Computed values

[r2SCAN] CoNiSi in Pnma, (110) surface, 8.8 Å film: density of states within about 0.2 eV of the Fermi energy = 0.442 states/eV per atom, spin polarization near the Fermi level = -21.75 %, maximum site-projected spin moment = 1.568 μB
[r²SCAN+SOC] TaNbW2 in Fm-3m, cubic, (110) facet, 11.3 Å thick: work function = 4.8 eV
[r2SCAN] Mo2Ru3Si3Ge2 in P2/m, neutral Ge vacancy, 30-atom cell: density of states within about 0.4 eV of the Fermi energy = 0.486 states/eV per atom
[PBEsol] PbCl2-type CaF2, Gd_Ca, 1 in every 8 substituted: substitution energy = 2.0 eV